With HSE06, we obtain for NiPdRhS4 (Imma) a calculated energy band gap of 0.00 eV.
Calculations on calcium manganese titanium oxide (Ca$_{2}$MnTiO$_{6}$) (No. 87) with HSE06 yield a calculated energy band gap of 2.94 eV.
Calculations on Ag4SiP8 (I41/a) with r2SCAN yield a calculated energy band gap of 1.24 eV.
With r2SCAN, we obtain for lanthanum nickel gold silicide (LaNiAuSi$_{2}$) (No. 119) a calculated energy band gap of 0.00 eV.